First-principles data

## CsPtGe2Sb(0 0 1) slab (I4mm, tetragonal)
r2SCAN+rVV10 results
surface formation energy: 0.41 J/m^2

## 10-micron zincblende BN film with a doping level of 2 x 10^15 cm^-3
PBE electron-phonon scattering with PBE bands corrected to HSE06, in an energy-diffusion equation results
electron drift velocity vn at electrical breakdown: 1.63 10⁷ cm/s

## Al3InAs2Sb2 on AlGa3Sb4 at +0% strain, cation first
HSE06 with PBE spin-orbit shift and PBE potential alignment results
remark: positive if it keeps its carrier in the second material
valence-band discontinuity ΔEV: 0.366 eV
conduction-band discontinuity ΔEC: -0.255 eV

## N2/NaF(001) (ε = +2%)
CCSD(T) embedded in MP2 and periodic PBE-D3 results
binding energy (BE): 0.0825 eV